First-principles data

According to PBE0-D3(BJ)//ωB97X-D3(BJ), the gas-phase dissociative electron attachment e⁻ + RuMe(CO)2 → Ru(CO)2 + CH3⁻ (remark: not checked against measurements) has a thermodynamic threshold (T = 0 K) of 2.31 eV.
At the r²SCAN-D4//ωB97X-D3(BJ) level, the reaction Co(CO)(NO)(OH2)(g) + e⁻ → Co(NO)(OH2)(g) + CO⁺(g) + 2e⁻ (remark: not checked against measurements) shows a thermodynamic threshold (T = 0 K) of 15.86 eV.
According to ωB97M-V//ωB97X-D3(BJ), the gas-phase dissociative electron attachment e⁻ + PMe2(NHMe) → PMe(NHMe) + CH3⁻ (remark: not checked against measurements) has a thermodynamic threshold (T = 0 K) of 2.91 eV.
At the ωB97M-V//ωB97X-D3(BJ) level, dissociative electron attachment to gas-phase AuCl(C2H4) giving Au(C2H4)⁻ (a weakly bound complex of fragments) + Cl (remark: not checked against measurements; unsure, as CCSD(T) disagrees) shows a thermodynamic threshold (T = 0 K) of 2.91 eV.
At the PBE0-D3(BJ)//ωB97X-D3(BJ) level, the reaction C2F5I(g) + e⁻ → C2F5(g) + I⁻(g) (parent molecule: pentafluoroiodoethane) (remark: not checked against measurements) shows a thermodynamic threshold (T = 0 K) of -0.83 eV.
At the B2GP-PLYP-D3(BJ)//ωB97X-D3(BJ) level, the electron-impact fragmentation of Zr(SiH3)Cl3 gas into a rearranged Zr(SiH3)Cl2⁺ cation and the atomic anion Cl⁻ (remark: not checked against measurements) shows a thermodynamic threshold (T = 0 K) of 8.68 eV.
According to B2GP-PLYP-D3(BJ)//ωB97X-D3(BJ), the gas-phase dissociative electron attachment e⁻ + SiCl2(OtBu) → SiCl(OtBu) + Cl⁻ (remark: not checked against measurements) has a thermodynamic threshold (T = 0 K) of -0.77 eV.
According to PBE0-D3(BJ)//ωB97X-D3(BJ), the gas-phase dissociative ionization e⁻ + TaMeCl → TaMe + Cl⁺ + 2 e⁻ (remark: not checked against measurements; a ground state's spin is unsure) has a thermodynamic threshold (T = 0 K) of 17.97 eV.
According to r²SCAN-D4//ωB97X-D3(BJ), the gas-phase dissociative ionization e⁻ + TaMeCl3 → TaMeCl2 + Cl⁺ + 2 e⁻ (remark: not checked against measurements; a ground state's spin is unsure) has a thermodynamic threshold (T = 0 K) of 17.74 eV.
According to r²SCAN-D4//ωB97X-D3(BJ), the gas-phase dissociative electron attachment e⁻ + SiMe2(OEt)2 → SiMe(OEt)2 + CH3⁻ (remark: not checked against measurements) has a thermodynamic threshold (T = 0 K) of 3.86 eV.
According to PBE0-D3(BJ)//ωB97X-D3(BJ), the electron-attachment-induced fragmentation of vapor-phase PHF into PH⁻ and neutral F (remark: not checked against measurements) has a thermodynamic threshold (T = 0 K) of 3.65 eV.
At the PBE0-D3(BJ)//ωB97X-D3(BJ) level, the gas-phase dissociative electron attachment e⁻ + HOCH2CH2OH → HOCHCH2OH + H⁻ (parent molecule: ethylene glycol) (remark: not checked against measurements) shows a thermodynamic threshold (T = 0 K) of 3.21 eV.
At the CCSD(T)//ωB97X-D3(BJ) level, the reaction CuCl(PH3)(g) + e⁻ → CuCl(g) + PH3⁺(g) + 2e⁻ (remark: not checked against measurements) shows a thermodynamic threshold (T = 0 K) of 11.66 eV.
According to B2GP-PLYP-D3(BJ)//ωB97X-D3(BJ), the gas-phase dissociative electron attachment e⁻ + IrMe(CO) → Ir(CO) + CH3⁻ (remark: not checked against measurements) has a thermodynamic threshold (T = 0 K) of 2.47 eV.
According to ωB97M-V//ωB97X-D3(BJ), the gas-phase dissociative electron attachment e⁻ + IrCp(SMe2) → Ir(SMe2) + Cp⁻ (remark: not checked against measurements; a ground state's spin is unsure) has a thermodynamic threshold (T = 0 K) of 1.63 eV.
According to ωB97M-V//ωB97X-D3(BJ), the gas-phase dissociative ionization e⁻ + YCl2(SMe) → YCl2⁺ + SMe + 2 e⁻ (remark: not checked against measurements) has a thermodynamic threshold (T = 0 K) of 10.33 eV.